Calculated properties

tetragonal MoTa5C4 [P4mm] / r²SCAN / formation energy from the elements -0.60 eV/atom
orthorhombic Fe4BaO7 [Pmmn] / r²SCAN / formation energy from the elements -1.94 eV/atom
monoclinic ZrZnLa2O6 [P2_1/c] / r²SCAN+rVV10 / formation energy from the elements -3.37 eV/atom
trigonal Ga3Si5 [P-3m1], without spin polarization / r²SCAN / formation energy from the elements 0.07 eV/atom
MnGeSiO6 [Pmn21] / r²SCAN+U / formation energy from the elements -2.22 eV/atom
tetragonal Zn2VHf [P-4m2] / r²SCAN / formation energy from the elements -0.17 eV/atom
Ga3Bi5 [P21/m] / r²SCAN+rVV10 / formation energy from the elements 0.02 eV/atom
hexagonal magnesium tetraborate (MgB4O7) [P6_122] / r²SCAN / formation energy from the elements -2.66 eV/atom